DFT results

According to DFT (PBEsol), La4Ga3FeO12 in P-1, No. 2 has a bulk modulus of 172 GPa. According to DFT (PBEsol), HgGaSe2 in I4/mcm, No. 140 has a density of states within about 0.2 eV of the Fermi level of 0.429 states/eV per atom. At the DFT (PBEsol) level, Na3ScCl6 in R3 shows an energy of formation of -1.98 eV per atom. At the GAM level, MnIrCoAl in P4222, No. 93 (remark: doubtful: it includes the strain energy of another functional's geometry) shows an energy relative to the F-43m order of 16.99 meV/atom.